Computed values

1. orthorhombic Hf3Ag2AuZn6 intermetallic (space group #71): LDA density of states within about 0.4 eV of the Fermi level 0.420 states/eV per atom
2. AlB2-type ZrB2 (space group P6/mmm): PBEsol density of states within about 0.4 eV of the Fermi level 0.107 states/eV per atom, Drude plasma energy (mean over directions) 4.471 eV, Drude plasma energy (in the basal plane) 4.529 eV, Drude plasma energy (along c) 4.353 eV, resistivity times mean free path, ρλ (mean over directions) 22.72 10⁻¹⁶ Ω m², resistivity times mean free path, ρλ (in the basal plane) 22.13 10⁻¹⁶ Ω m²
3. tetragonal Cs2ZnCl5 (cesium zinc chloride) (space group #123): HSE03 density of states within about 0.4 eV of the Fermi level 1.138 states/eV per atom, highest zone-centre vibration of the computed cell 236.1 cm⁻¹
4. trigonal VTa3Nb2C6 (vanadium tantalum niobium carbide) (space group #156): HSE06 density of states within about 0.4 eV of the Fermi level 0.294 states/eV per atom
5. monoclinic Mo3Pt intermetallic (space group #10): optB88-vdW density of states within about 0.4 eV of the Fermi level 0.860 states/eV per atom
6. Mo6GaGe (space group Pm-3): TM density of states within about 0.4 eV of the Fermi level 0.467 states/eV per atom, energy of mixing from Mo3Ge and Mo3Ga in the Pm-3n structure -8.144 meV/atom
7. monoclinic Sr9Te2Se (space group #12), in the Ba9Te2Se lattice: HSE06 density of states within about 0.4 eV of the Fermi level 0.759 states/eV per atom
8. tetragonal Pt3RhCu2Al6 intermetallic (space group #107), +2% biaxial strain parallel to (001), zero out-of-plane strain: PBEsol density of states within about 0.4 eV of the Fermi level 0.356 states/eV per atom, energy relative to the unstrained cell 11.67 meV/atom, mean in-plane stress, positive in tension 6.603 GPa
9. orthorhombic NbWMoFe intermetallic (space group #44): r²SCAN density of states within about 0.4 eV of the Fermi level 0.705 states/eV per atom, spin polarisation near the Fermi level 21.78 %, highest zone-centre vibration of the computed cell 251.6 cm⁻¹, largest spin moment on one atom 2.428 μB
10. orthorhombic Nb4TeSe (space group #74): r²SCAN+D3(BJ)-ATM density of states within about 0.4 eV of the Fermi level 0.562 states/eV per atom, energy of mixing from Nb2Se and Nb2Te in the P4/nmm structure -1.266 meV/atom
11. monoclinic TaHfS2Se2 (space group #10): r²SCAN density of states within about 0.4 eV of the Fermi level 0.375 states/eV per atom
12. trigonal TaNbVN3 (tantalum niobium vanadium nitride) (space group #143): HISS+SOC density of states within about 0.4 eV of the Fermi level 0.141 states/eV per atom
13. L10 MnPt, biaxially strained by +0.75% in the (110) plane: WC density of states within about 0.4 eV of the Fermi level 0.497 states/eV per atom, largest spin moment on one atom 3.644 μB [experiment: unstrained MnPt (P4/mmm): ordered moment 4.3 μB (for Mn, neutron diffraction)]
14. orthorhombic Sc3Sb2Te (space group #71): BEEF-vdW density of states within about 0.4 eV of the Fermi level 0.495 states/eV per atom
15. Sr2La4Pd3Pt3 (space group I4/mmm): HSEsol density of states within about 0.4 eV of the Fermi level 0.473 states/eV per atom
16. tetragonal Sr3LaFe4C4 (strontium lanthanum iron carbide) (space group #107), in the Ca3LaFe4C4 lattice: optB86b-vdW+U density of states within about 0.4 eV of the Fermi level 0.835 states/eV per atom
17. monoclinic V5Ga intermetallic (space group #10): PBEsol density of states within about 0.4 eV of the Fermi level 1.050 states/eV per atom, highest zone-centre vibration of the computed cell 318.0 cm⁻¹
18. orthorhombic HfMoGe (hafnium molybdenum germanide) (space group #62), biaxially strained by +1.5% in the (100) plane: HSE06 density of states within about 0.4 eV of the Fermi level 0.331 states/eV per atom, energy relative to the unstrained cell 7.345 meV/atom, mean in-plane stress, positive in tension 4.604 GPa
19. LaCo2SbAs (space group Fmm2): WC density of states within about 0.4 eV of the Fermi level 0.708 states/eV per atom, spin polarisation near the Fermi level -23.09 %, largest spin moment on one atom 0.847 μB
20. tetragonal tin(IV) sulfide (space group #140): PBEsol density of states within about 0.4 eV of the Fermi level 0.085 states/eV per atom
21. orthorhombic LaCuAl2Ga intermetallic (space group #42): optB88-vdW density of states within about 0.4 eV of the Fermi level 0.321 states/eV per atom
22. Pt4SO3 (space group I-42m): PBEsol density of states within about 0.4 eV of the Fermi level 0.238 states/eV per atom, shear modulus (Hill average) 36.63 GPa, Young's modulus (Hill average) 103.2 GPa, highest zone-centre vibration of the computed cell 579.5 cm⁻¹, energy of mixing from PtS and PtO in the P42/mmc structure 7.912 meV/atom, Poisson's ratio (Hill average) 0.408
23. tetragonal Co4NiPtGa6 intermetallic (space group #139), pressure: 15 GPa: WC density of states within about 0.4 eV of the Fermi level 0.399 states/eV per atom
24. trigonal ZnAu intermetallic (space group #164), (3,3) superlattice: PBEsol density of states within about 0.4 eV of the Fermi level 0.302 states/eV per atom, Drude plasma energy (mean over directions) 7.909 eV, Drude plasma energy (in the basal plane) 8.493 eV, Drude plasma energy (along c) 6.587 eV, resistivity times mean free path, ρλ (mean over directions) 9.211 10⁻¹⁶ Ω m², resistivity times mean free path, ρλ (in the basal plane) 7.864 10⁻¹⁶ Ω m²